{"formula": "In2CdSiN4", "sg": "I-42m, tetragonal", "xc": "DFT-PBEsol", "Debye temperature from elastic constants [K]": 450.8}
{"formula": "Zn2NaKAs2", "sg": "P-3m1, trigonal", "xc": "SOGGA", "Debye temperature from elastic constants [K]": 293.4}
{"formula": "Sn2Cu2Ca", "sg": "C2/m, monoclinic", "xc": "DFT (LDA)", "Debye temperature from elastic constants [K]": 266.5}
{"formula": "Al5As2Sb3", "sg": "Imm2, orthorhombic", "xc": "PET-OMat-S (machine-learned potential)", "Debye temperature from elastic constants [K]": 312.3}